cubic Tl$_{3}$TaS$_{4}$ (#217) was studied in r2SCAN0, where its calculated least direct gap equals 4.28 eV. When it is measured, the optical gap is 2.6 eV (optical transmittance edge). Within r2SCAN meta-GGA, ZrGeO4 (I41/a) is found to have a calculated least direct gap of 4.67 eV. Within r2SCAN0, perovskite barium tin oxide (r²SCAN-relaxed geometry) is found to have a calculated least direct gap of 4.17 eV. In experiments on BaSnO3 (Pm-3m), the smallest direct gap is 3.5 eV (cubic perovskite, approximate). Within HSE06 hybrid DFT, orthorhombic Pb$_{2}$(VO)$_{3}$(SeO$_{3}$)$_{5}$ (#62) (r2SCAN+U relaxed structure) is found to have a calculated least direct gap of 3.89 eV.